First-principles data

Crystal	Space group	Case	Method	E_vac − E_F [eV]
hexagonal CrN (chromium mononitride)	P-6m2	(11-22) surface	DFT-r2SCAN	3.73
Zr8Tc	C2/m	(001) surface	DFT-r2SCAN	3.52
tetragonal InNaPb2	P4/mmm	(221) surface	DFT-r2SCAN	3.54
orthorhombic Ir2Ni2Rh	Cmcm	(010) surface	DFT-r2SCAN	5.13
hexagonal Ga2N2Yb	P63/mmc	(10-11) surface	DFT-r2SCAN	3.03
Ta4O	I4/mmm	(100) surface	DFT-PBEsol	4.09
Ba2BiF2	I4/mmm	(102) surface	r2SCAN+rVV10	2.78
ThCr2Si2-type As2BaPd2	I4/mmm	(103) surface	DFT-r2SCAN	3.43